formula  theory  d_min(adatom–Rh) at the saddle point of the lowest-energy hopping path [Å]  saddle-point height over the outermost atom of the clean surface, lowest-energy hopping path [Å]  net atomic charge from Bader analysis at the saddle of the easiest hop [e]  adatom local spin magnetic moment, magnitude, by Hirshfeld analysis at the saddle of the minimum-barrier hop [μB]
single Nb adatom on the Rh(110) surface  DFT-PBEsol  2.33  1.02  1.06  0.00